Simulation summary

potassium yttrium scandium telluride K2YScTe8 (P422, no. 89)
functional: WC
remark: doubtful: it includes the strain energy of another functional's geometry
ΔH_mix relative to KScTe4 (P4/nbm) and KYTe4 (P4/nbm): 0.241 meV atom⁻¹